DFT-PBEsol run on La₈O₄Se₇S (P1) (remark: doubtful) finished: electron effective mass m* = 1.41 m0
DFT (LDA) run on β-MgCl2 (P-3m1), sheet, 4 layers finished: CBM depth below vacuum = 3.37 eV
HSE06@PBE run on MoWS₃Se (R3m), neutral selenium vacancy defect, 24 atoms/cell finished: theoretical widest gap in the density of states around EF = 1.100 eV, theoretical energy of the lowest unoccupied state relative to the highest occupied state = 1.100 eV
rVV10 run on Mo₃WSe₄Te₄ (Imm2), neutral interstitial tellurium, 24 atoms/cell finished: maximum host-atom displacement Δr_max = 1.021 angstrom
hybrid DFT (HSE06) run on In₃PAsSb (Imm2), (010) facet, 4.4 Å thick finished: theoretical minimum direct energy gap = 1.703 eV
PBE+D2 run on face-centered cubic Pd, (311) facet, 10.5 Å thick (remark: doubtful: it includes the strain energy of another functional's geometry) finished: specific surface energy = 2.43 J/m2 [observed: Pd (fcc, Fm-3m): mean surface energy = 2.1 J/m²]
HSE06@PBE run on HfLi₂O₃ (C2/m), (100) facet, 14.0 Å thick finished: theoretical electronic band gap = 6.03 eV
DFT-PBEsol run on CuCoSi₄ (R3̄m), (112̄0) facet, 7.7 Å thick finished: DOS near EF (about ±0.2 eV) = 0.321 states/eV per atom
DFT-PBEsol run on IrAl, (110) film, about 11 Å thick, with Ga for the outermost Al finished: average nearest-neighbor distance = 2.544 angstrom, thickness between the outermost atoms = 8.914 angstrom, distance from a substituted site to the nearest host atom in the film = 2.610 angstrom
DFT (r2SCAN) run on Ga₂SbP (P4̄m2) (remark: doubtful: it includes the strain energy of another functional's geometry) finished: energy relative to the composition-weighted average of GaSb and GaP in their F4̄3m forms = 79.91 meV/atom
SevenNet-l3i5 (machine-learned potential) run on SnSi₄C₃Ge₂ (Cm), neutral interstitial germanium, 30-atom supercell, referenced to the pure elements finished: E_form = 0.80 eV
DFT-PBEsol run on ZnSiN2 (R3m), neutral Zn vacancy, 28-atom cell, from the pure elements finished: E_form = 3.60 eV
PBE0@PBE run on SnPbSeTe (R3m), (112̄0) facet, 6.7 Å thick finished: E_vac − E_VBM = 5.08 eV
PET-OMAD-S (machine-learned potential) run on SnPb₅Se₆ (C2/m) finished: volume per atom = 28.1 Å^3/atom
DFT-PBE run on CsRbTiF6 (P3m1), (11-20) surface, 6.0 Å film finished: CBM depth below vacuum = 2.52 eV
DFT-PBE run on W₂TaSi₆ (Fmmm), (001) facet, 13.8 Å thick finished: specific surface energy = 2.24 J/m2